Calculated properties

crystal  system  functional  average H–Si bond length over 2 bonds to the defect H [Å]
zircon-type ZrSiO$_4$  point defect H$_{\mathrm{i}}$, charge -1, C2h symmetry  HSE06 at r2SCAN's lattice  1.613